Simulation summary

| Crystal | Symmetry | Case | Method | Remark | Result |
|---|---|---|---|---|---|
| Bi atom adsorbed on the surface of a freestanding 1T-ZrSe₂ monolayer | - | - | HSE06 | such values missed their lab check | (+2/+1) defect level above the top of the valence band 0.33 eV; (+2/+1) defect level below the bottom of the conduction band 0.88 eV; vacuum-referenced (+2/+1) charge transition level -5.85 eV; (+1/0) defect level above the top of the valence band 0.90 eV; (+1/0) defect level below the bottom of the conduction band 0.30 eV; vacuum-referenced (+1/0) charge transition level -5.28 eV |
| sinoite (disilicon dinitride oxide) | - | migration of the Li interstitial, path: the lowest for long-range travel along one line, charge +1 | r2SCAN | not checked against measurements | migration barrier at a hydrostatic volumetric strain of -1.5% 0.225 eV; migration barrier Em (ε_biaxial = -2%, (001) plane) 0.319 eV; migration barrier Em (ε_biaxial = +2%, (001) plane) 0.046 eV; activation energy for migration with uniaxial stress along [100] giving -1% strain 0.142 eV; activation energy for migration with uniaxial stress along [100] giving +1% strain 0.161 eV |
| Se-site Pb in free-standing 2H-WSe₂ single layer | - | - | rev-vdW-DF2 | a lower bound, as the guest's own compounds aren't counted; not checked against measurements | E_form of the neutral defect, W-rich, Pb reference: fcc bulk 2.16 eV; E_form of the neutral defect, Se-rich, Pb reference: fcc bulk 2.90 eV |
| 4H-SiC(112̄0) slab with H atoms on the remaining surface sites | - | band of the bend of SiH bonded to three C (the highest in wavenumber of 3 such; one mode per cell) at the reacting site after the step SiH4(g) → SiH3* + H* (at two bonded surface atoms (bare Si and bare C)), slab model with a cell area of 1.1 nm² | PBEsol | not checked against measurements; the product may have lower forms | infrared intensity per cell for polarization perpendicular to the surface 71 km/mol |
| rhodium silicide Rh₂Si | Pnma | (011) slab, outer planes as cut: Rh2/Rh2/Rh2/Si2 at depths of 0.0/0.4/1.3/1.4 Å, axes: 5.5 × 3.9 × 7.4 Å | optB88-vdW//rev-vdW-DF2 | not checked against measurements | E_vac − EF 5.0 eV |
| (2×1)-reconstructed Si₀.₅Ge₀.₅(100) surface with each dimer atom capped by a single H | - | band of the bend of SiH bonded to three Ge (2 modes per cell) at the reacting site before the step Si-H* + HfCl4 → Si-HfCl3* + HCl, slab model with a cell area of 1.2 nm² | rev-vdW-DF2 | not checked against measurements; one random arrangement of the alloy | infrared intensity per cell for polarization perpendicular to the surface 0.2 km/mol |
| InP (F-43m) with Se on 3.12% of the P sites (6.1×10²⁰ cm⁻³) | - | periodic array of neutral dopants, at the undoped r2SCAN+rVV10 lattice, no spin-orbit coupling | HSE06 on r²SCAN geometries | not checked against measurements | doping-induced valence band edge shift (aligned at the host cores) -0.060 eV; VBM spectral weight 99 %; percentage contribution of selenium to the valence band maximum (VBM) 1.6 %; ΔE_CBM (doped minus undoped, host cores aligned) -0.107 eV; band-unfolding weight of the CBM state 98 %; Se character of the CBM 1.7 % |
| cobalt monosilicide (CoSi) | P2₁3 | randomly distributed P_Si substitutional defects, 3.1 defects per 100 lattice sites, i.e. 6% of the Si sublattice | PBEsol | - | typical nearest-neighbor distance d(P–P) 3.66 Å; typical separation of P from its nearest Si neighbour 2.73 Å; typical separation of P from its nearest Co neighbour 2.25 Å; typical nearest-neighbor distance d(Si–Si) 2.69 Å; typical separation of Si from its nearest Co neighbour 2.30 Å; typical nearest-neighbor distance d(Co–Co) 2.69 Å |
| amorphous InGaZnO4 of low density (4.75 g/cm³) | - | O atom (bonded to 3 In and 1 Zn at 1.99 to 2.19 Å), defect-free, quenched sample 6 | LAK on r²SCAN geometries | such values missed their lab check; a learned potential made the glass | ¹⁷O QCC (C_Q) 2.61 MHz |
| face-centered cubic elemental silver | - | - | r2SCAN | not checked against measurements | open-sheet share of the Fermi surface area 100 % |
| bare α-Al2O3(0001) | - | surface O atom (bonded to 5 Al; 4.4 Å below the adsorbate-free surface's top heavy atom; one of 3 alike) beside reacted SiH2I2 (split into SiH (on O), H (on Al) and 2 × I (on Al)), coverage 0.73 per nm² | HSE06 ΔSCF on r²SCAN+rVV10 geometries | its lab check passed, but had no case like this; other products may be lower | oxygen 1s ionisation energy referred to the adsorbate-free surface's vacuum level after calibration against a single measured line 535.99 eV; O 1s BE shift from the substrate signal 0.76 eV |
| dissociative electron ionisation of an isolated PdOF molecule giving neutral PdF, O⁺ and 2 outgoing electrons | - | - | CCSD(T)//ωB97X-D3(BJ) | not checked against measurements | reaction threshold energy from thermochemistry at 0 K 16.39 eV |
| gaseous RhClBr⁺ | - | triplet, cation of: bromochlororhodium | ωB97X-D3(BJ) | a ground state's spin is unsure | rhodium–chlorine distance 2.109 Å; rhodium–bromine distance 2.236 Å; angle Br-Rh-Cl 93 ° |
| B at the coincidence-site-lattice interface Ru(0001)/bcc Ta(110) | - | area per solute 0.76 nm², surface cell ratio 6:5, relative rotation 19.5°, residual Ta strain 0.2% / -1.8% | RPBE | the same calculation in r2SCAN missed its lab check; an idealized interface, with no sites tried inside the Ta; the conductor would break within itself first | Rice-Wang change in work of separation per solute atom, solute on the Ru fracture surface (negative if embrittling) 0.14 eV |
| Ca2Ir2Si | C2/c | r2SCAN structure, axes b < c < a | r²SCAN + SOC + Boltzmann transport with a constant mean free path | the same calculation in r2SCAN missed its lab check; so anisotropic that a polycrystal's value can lie far from the mean | apparent charge-carrier density from the modulus of the mean Hall constant at 295 K 2.29 ×10²² cm⁻³; Hall mobility per nm of mean free path at 295 K 0.614 cm² V⁻¹ s⁻¹ |
| bare Ru(0001) | - | reaction RuCpEt(CO)2 → C9H9O2Ru* + H* (by C-H scission; RuCpEt(CO)2 = dicarbonyl(cyclopentadienyl)(ethyl)ruthenium) at a full inhibitor layer of acetylacetone (enol) (bound by Hacac → C5H7O2* + ½ H2; 2.5 per nm²), 1.57 nm² cell, gas at 10 Pa | transition-state theory on optB88-vdW//r²SCAN+rVV10 | not checked against measurements; the inhibitors move aside, over an unknown barrier; with estimated vibrations | Arrhenius activation energy at 250 °C, relative to the adsorbed state 1.07 eV; log10 k_fwd (k_fwd in s⁻¹, adsorbed reactant) at 250 °C 0.7; log10 kr (reverse reaction, kr in s⁻¹) at 250 °C 7.5; log10 γ (γ = reaction probability per collision) at 250 °C -9.3 |